[RPBE ΔSCF on r²SCAN+rVV10 geometries] Ru(0001), with a quarter layer of O in hcp hollows (2×2), C atom (in C7H9; bonded to 3 H and C) of the adsorbed product of the step Ru(EtCp)2 → Ru(EtCp)* + EtCp*, coverage 0.99 per nm² (remark: its lab check passed, but had no case like this; the product may have lower forms; the hole is probably overscreened in this small cell): C 1s binding energy (referenced to the Fermi level, calibrated to one measured line) = 285.34 eV